Computed values

At the PBE+D3(BJ) level, the Ba1 Hg1 O2(11-20) surface (R-3m, no. 166) (8.4 Å thick film) (remark: doubtful: it includes the strain energy of another functional's geometry) shows a surface energy of 0.47 J/m².
According to MACE-MPA-0 (machine-learned potential), the (0001) surface of geikielite (MgTiO3) (R-3) (4.6 Å film) (remark: doubtful) has a surface energy of 1.13 J/m².
At the PET-OMat-S (machine-learned potential) level, the Ge1 Mo1 Si5 W2(010) surface (Cm, no. 8) (6.9 Å thick film) shows a surface energy of 1.93 J/m².
According to r2SCAN, the Cl1 H4 Rb5(001) surface (I4/mmm, no. 139) (6.2 Å thick film) (remark: doubtful: it includes the strain energy of another functional's geometry) has a surface energy of 0.12 J/m².
According to PET-OMAD-S (machine-learned potential), the (001) surface of RuIn3 (P42/mnm) (10.8 Å film) has a surface energy of 1.41 J/m².
At the SCAN level, the ordered Ga0.4Al0.6Sb(100) surface (Imm2, no. 44) (4.4 Å thick film) (remark: doubtful: it includes the strain energy of another functional's geometry) shows a surface energy of 0.54 J/m².
At the PET-MAD-S 1.6 (machine-learned potential) level, the (110) surface of PtNiSi2 (P4mm) (9.2 Å film) shows a surface energy of 0.78 J/m².
At the PBEsol+D3(BJ) level, the Bi1 Sb1 Se3(100) surface (Pnma, no. 62) (5.8 Å thick film) (remark: doubtful: it includes the strain energy of another functional's geometry) shows a surface energy of 0.39 J/m².
At the PET-OMat-S (machine-learned potential) level, the Eu1 Ge1 N2(11-20) surface (P3m1, no. 156) (3.5 Å thick film) shows a surface energy of 0.20 J/m².
At the PBE+D3 level, the thortveitite-type Cd2As2O7(110) surface (5.6 Å thick film) shows a surface energy of 0.69 J/m².
In experiments on ZrO2 (monoclinic, P21/c), the mean surface energy is 3.4 J/m² (surface enthalpy, anhydrous surface, averaged over facets, calorimetry on nanoparticles). At the WC level, the (010) facet of baddeleyite (ZrO2) (5.2 Å thick film) (remark: doubtful: it includes the strain energy of another functional's geometry) shows a surface energy of 2.58 J/m².
According to SCAN, the H6 Mg2 Os1(111) surface (Fm-3m, no. 225) (7.6 Å thick film) (remark: doubtful: it includes the strain energy of another functional's geometry) has a surface energy of 0.56 J/m².
At the PBE level, the (100) surface of InGa2Sb3 (Imm2) (6.6 Å film) (remark: doubtful: it includes the strain energy of another functional's geometry) shows a surface energy of 0.44 J/m².
At the PBEsol level, the Al2 As2 In1 P1(010) surface (Cm, no. 8) (8.1 Å thick film) shows a surface energy of 0.74 J/m².
At the PBEsol level, the D022 VAl3(100) surface (5.6 Å thick film) shows a surface energy of 2.08 J/m².
As measured, Ag (Fm-3m) has a mean surface energy of 1.12 J/m² (solid at melting point). According to PBE+D3(BJ), the 4H-Ag(0001) surface (P63/mmc, no. 194) (4.7 Å thick film) (remark: doubtful: it includes the strain energy of another functional's geometry) has a surface energy of 1.28 J/m².